Calculated properties

Crystal	Space group	Method	Remark	Energy of formation [eV per atom]
AlB3GaN5	R3m	HSE06 hybrid DFT	-	-0.8
Au2HgGeTe4	I-42m	OFR2	-	0.0
Mg2NbIn intermetallic	P4/mmm	HSE06 hybrid DFT	-	0.0
SrCaMg4Zn2Sn2	Amm2	r2SCAN meta-GGA	-	-0.4
calcium zinc oxide CaZnO2	Cmcm	r2SCAN+rVV10	-	-2.4
barium silver selenide Ba2Ag2Se3	C2/m	r2SCAN+D3(BJ)-ATM	doubtful: it includes the strain energy of another functional's geometry	-1.4
Ta2Ti3C2N3	P3m1	HSE06 hybrid DFT	doubtful: it includes the strain energy of another functional's geometry	-1.0
Cd3Be3Se5Te	P3m1	r2SCAN meta-GGA	-	-0.7
barium yttrium zinc germanide BaYZn2Ge2	P-3m1	vdW-DF3-opt2	doubtful: it includes the strain energy of another functional's geometry	-0.6
AgPd3Al3 intermetallic	Imm2	PET-OMAD-S (machine-learned potential)	-	-0.6
Nb2MoRu intermetallic	Fm-3m	vdW-DF3-opt1	-	-0.2
Mo4AlPt3 intermetallic	Amm2	DFT (PBEsol)	-	-0.3
CaH2N4Sr3	P1	PET-OMat-S (machine-learned potential)	-	-0.6
calcium copper germanide CaCuGe	P63/mmc	HSE06 hybrid DFT	-	-0.4
W4VRu intermetallic	P4/mmm	HSE06 hybrid DFT	doubtful: it includes the strain energy of another functional's geometry	0.0
zirconium titanium lead antimonide Zr2Ti2PbSb	I4mm	vdW-DF-C09	doubtful: it includes the strain energy of another functional's geometry	-0.4